DFT results

compound & case & functional & remark & electronic contribution to the reaction energy [eV] & ΔG at 200 °C with each gas at 1 bar [eV] & ΔG at 300 °C with each gas at 1 bar [eV] & ΔG at 400 °C with each gas at 1 bar [eV] \\
\hline
the reaction 7 Al(CH3CH(CH2)CH3)3(g) + 2 Ni(CH2CHCH2)2(g) → Ni2Al3(s) + 4 Al(CH3CH(CH2)CH3)2(CH2CHCH2)(g) + 13 CH3C(CH2)CH3(g) + 13/2 H2(g) & - & rev-vdW-DF2 & this method missed its lab check, putting depositions too far uphill & 4.35 & -7.59 & -9.71 & -11.85 \\
the reaction Ni(CH2CHCH2)Cp(g) + 8 H2O2(g) → Ni(s) + 8 CO2(g) + 13 H2(g) & - & rev-vdW-DF2 & this method missed its lab check, putting depositions too far uphill & -21.47 & -30.39 & -31.75 & -33.13 \\
WOF$_4$(g) + 3 HCOOH(g) = W(s) + 3 CO$_2$(g) + H$_2$O(g) + 4 HF(g) & - & rev-vdW-DF2 & this method missed its lab check, putting depositions too far uphill & 2.13 & -0.43 & -0.94 & -1.44 \\
net process consuming one RuF5(g) and 5/6 Al(CH3)3(g) and releasing 5/6 AlF3(g) and 5/2 CH3F(g) per atom of solid Ru deposited & - & r2SCAN+rVV10//rev-vdW-DF2 & this method missed its lab check, putting depositions too far uphill & -6.02 & -6.59 & -6.72 & -6.84 \\
reaction Ir(CH2CHCHCH2)Cp(g) + 4/3 O3(g) → Ir(s) + CpH(g) + 5/6 CH2CHCHCH2(g) + 2/3 CO2(g) + 4/3 O2(g) & - & RPBE//rev-vdW-DF2 & this method missed its lab check, putting depositions too far uphill & -5.27 & -6.49 & -6.74 & -6.99 \\
reaction 4 [Al(N(CH3)2)3]2(g) + TaBr5(g) → Al3Ta(s) + 5 Al(N(CH3)2)2Br(g) + 7 HN(CH3)2(g) + 7 CH3NCH2(g) & - & optB88-vdW//rev-vdW-DF2 & this method missed its lab check, putting depositions too far uphill & 17.99 & 5.18 & 2.71 & 0.26 \\
the reaction Co(CH2CHCH2)(CO)3(g) + 1/2 H2(g) → Co(s) + CH3CHCH2(g) + 3 CO(g) & - & rev-vdW-DF2 & this method missed its lab check, putting depositions too far uphill & 2.04 & 0.13 & -0.25 & -0.62 \\
reaction Ni(EtCp)2(g) + 2 SiH3CH3(g) → NiSi2(s) + 2 cyclo[C(CHCH3)CHCHCHCH](g) + 3 H2(g) + 2 CH4(g) & - & r2SCAN+rVV10//rev-vdW-DF2 & this method missed its lab check, putting depositions too far uphill & 0.11 & -2.43 & -2.90 & -3.37 \\
reaction Ti(N(CH3)2)3Cp(g) + 13 AlH(CH3)2(g) → Al3Ti(s) + Al(CH3)2Cp(g) + 9 Al(CH3)3(g) + 3 HCN(g) + 19/2 H2(g) & - & RPBE//rev-vdW-DF2 & this method missed its lab check, putting depositions too far uphill & -0.64 & -5.99 & -6.96 & -7.93 \\
the reaction HfCl4(g) + 3 SiH3N(CH3)2(g) → HfSi(s) + 3 HN(CH3)2(g) + 2 SiCl2(g) + 3 H2(g) & - & rev-vdW-DF2 & this method missed its lab check, putting depositions too far uphill & 4.14 & 1.77 & 1.27 & 0.78 \\
reaction Pt(acac)2(g) + 5 H2(g) → Pt(s) + 4 CO(g) + 6 CH4(g) & acac: acetylacetonate & rev-vdW-DF2 & this method missed its lab check, putting depositions too far uphill & -1.25 & -4.36 & -5.05 & -5.72 \\
deposition of one formula unit of solid MoSi$_2$ from one MoOCl$_4$(g) and 7 SiHCl$_3$(g), releasing 4 SiCl$_4$(g), SiCl$_3$OH(g) and 6 HCl(g) & - & optB88-vdW//rev-vdW-DF2 & this method missed its lab check, putting depositions too far uphill & 0.82 & -0.63 & -0.92 & -1.22 \\
reaction Cu(hfac)(cod)(g) + Zn(C2H5)2(g) → Cu(s) + Zn(C2H5)(hfac)(g) + cod(g) + 1/2 C2H4(g) + 1/2 C2H6(g) & cod: 1,5-cyclooctadiene, hfac: hexafluoroacetylacetonate & r2SCAN+rVV10//rev-vdW-DF2 & this method missed its lab check, putting depositions too far uphill & -0.76 & -1.54 & -1.70 & -1.85 \\
reaction 5 Al(CH3CH(CH2)CH3)3(g) + Ni(Me-amd)2(g) → NiAl3(s) + 2 Al(CH3CH(CH2)CH3)2(Me-amd)(g) + 11 CH3C(CH2)CH3(g) + 11/2 H2(g) & Me-amd: N,N'-dimethylacetamidinate & RPBE//rev-vdW-DF2 & this method missed its lab check, putting depositions too far uphill & 0.16 & -9.92 & -11.70 & -13.49 \\
conversion of 5 gaseous Ti(N(CH$_3$)$_2$)4 and 4 gaseous SiHCl$_3$ into solid Ti$_5$Si$_4$, 20 gaseous CH$_3$NCH$_2$, 6 gaseous H$_2$ and 12 gaseous HCl & - & rev-vdW-DF2 & this method missed its lab check, putting depositions too far uphill & 34.76 & 11.87 & 7.81 & 3.73 \\
the reaction 5 Ti(N(CH3)2)4(g) + 9 SiH2I2(g) → Ti5Si3(s) + 6 SiHI3(g) + 20 CH3NCH2(g) + 16 H2(g) & - & rev-vdW-DF2 & this method missed its lab check, putting depositions too far uphill & 26.21 & 4.73 & 0.99 & -2.79 \\
reaction 4 Ti(CH3)Cl3(g) → Ti(s) + 3 TiCl4(g) + 4 CH3(g) & - & rev-vdW-DF2 & this method missed its lab check, putting depositions too far uphill & 7.17 & 5.09 & 4.72 & 4.36 \\
reaction Cu(hfac)(vtms)(g) + 2 Al(CH3)3(g) → CuAl(s) + Al(hfac)(CH3)2(g) + vtms(g) + 1/2 CH3CCH(g) + 5/2 CH4(g) & hfac: hexafluoroacetylacetonate, vtms: vinyltrimethylsilane, SiC5H12 & r2SCAN+rVV10//rev-vdW-DF2 & this method missed its lab check, putting depositions too far uphill & -2.77 & -3.67 & -3.86 & -4.04 \\
reaction ZrI4(g) + 7/4 [AlI3]2(g) + 13/2 H2(g) → ZrAl3(s) + 1/2 AlI3(g) + 13 HI(g) & - & rev-vdW-DF2 & this method missed its lab check, putting depositions too far uphill & 13.00 & 9.58 & 8.95 & 8.34 \\
reaction 5 MoOCl4(g) + 26 SiH2I2(g) → Mo5Si3(s) + 5 SiCl4(g) + 13 SiI4(g) + 5 SiO(g) + 26 H2(g) & - & RPBE//rev-vdW-DF2 & this method missed its lab check, putting depositions too far uphill & -4.95 & -13.24 & -14.77 & -16.32 \\
reaction Ti(CH3)2Cp2(g) + 2/3 Si3H8(g) → TiSi2(s) + 4 CH3CCH(g) + 8/3 H2(g) & - & rev-vdW-DF2 & this method missed its lab check, putting depositions too far uphill & 5.70 & 1.78 & 1.04 & 0.30 \\
reaction Ru(chd)(CO)3(g) + Al(CH3)3(g) → RuAl(s) + C6H6(g) + 1/4 C2H4(g) + 3 CO(g) + 5/2 CH4(g) & chd: 1,3-cyclohexadiene & rev-vdW-DF2 & this method missed its lab check, putting depositions too far uphill & -0.07 & -3.08 & -3.66 & -4.23 \\
reaction 5/3 Al(CH3CH(CH2)CH3)3(g) + Co(tmeda)Cl2(g) → CoAl(s) + 2/3 AlCl3(g) + tmeda(g) + 5 CH3C(CH2)CH3(g) + 5/2 H2(g) & tmeda: tetramethylethylenediamine & optB88-vdW//rev-vdW-DF2 & this method missed its lab check, putting depositions too far uphill & 1.19 & -4.12 & -5.05 & -5.99 \\
reaction Sc(Me-amd)Cp2(g) + 1/2 Si2Cl6(g) → ScSi(s) + 2 CpH(g) + 2 C2H2(g) + N2(g) + 3 HCl(g) & Me-amd: N,N'-dimethylacetamidinate & r2SCAN+rVV10//rev-vdW-DF2 & this method missed its lab check, putting depositions too far uphill & 11.54 & 6.30 & 5.35 & 4.41 \\
reaction 3 MoH2Cp2(g) + 2 Si2Cl6(g) + 12 H2(g) → Mo3Si(s) + 3 SiCl4(g) + 15 C2H4(g) & - & RPBE//rev-vdW-DF2 & this method missed its lab check, putting depositions too far uphill & -4.44 & -5.57 & -6.19 & -6.75 \\
reaction 18/7 Mo5Si3(s) + MoH2Cp2(g) → 27/7 MoSi2(s) + 10 MoC(s) + 6 H2(g) & - & RPBE//rev-vdW-DF2 & this method missed its lab check, putting depositions too far uphill & 0.17 & -3.33 & -3.78 & -4.25 \\
reaction 11/3 Ni2Al3(s) + Ni(tmeda)Cl2(g) → 2/3 AlCl3(s) + 25/3 NiAl(s) + 2 AlN(s) + 2 C(s) + 4 CH4(g) & tmeda: tetramethylethylenediamine & r2SCAN+rVV10//rev-vdW-DF2 & this method missed its lab check, putting depositions too far uphill & -10.10 & -12.49 & -12.90 & -13.30 \\
the reaction RhCp(CO)2(g) + 11/12 O3(g) → Rh(s) + 3/4 CpH(g) + 5/4 CO2(g) + 2 CO(g) + 1/4 H2O(g) & - & optB88-vdW//rev-vdW-DF2 & this method missed its lab check, putting depositions too far uphill & -5.70 & -7.31 & -7.63 & -7.95 \\
reaction 76/5 Ti5Si3(s) + Ti(CH3)2Cp2(g) → 57/5 Ti5Si4(s) + 8 TiH2(s) + 12 TiC(s) & - & rev-vdW-DF2 & this method missed its lab check, putting depositions too far uphill & -22.35 & -21.20 & -20.69 & -20.15 \\
the reaction Co(iPr-amd)2(g) + 4 SiH3Cl(g) → CoSi2(s) + 2 HiPr-amd(g) + 2 SiCl2(g) + 5 H2(g) & HiPr-amd: N,N'-diisopropylacetamidine, iPr-amd: N,N'-diisopropylacetamidinate & optB88-vdW//rev-vdW-DF2 & this method missed its lab check, putting depositions too far uphill & -0.45 & -3.01 & -3.52 & -4.03 \\
reaction 54/13 ZrAl3(s) + Zr(CH3O)(MeCp)2(CH3)(g) → 1/3 Al2O3(s) + 2.949 Al4C3(s) + 67/13 ZrC(s) + 10 H2(g) & - & rev-vdW-DF2 & this method missed its lab check, putting depositions too far uphill & -5.54 & -12.14 & -13.01 & -13.91 \\
reaction MoCp2Cl2(g) + 5/4 HCOOH(g) → Mo(s) + 7/4 CpH(g) + 5/2 CO(g) + 2 HCl(g) & - & rev-vdW-DF2 & this method missed its lab check, putting depositions too far uphill & 4.12 & 0.66 & 0.03 & -0.59 \\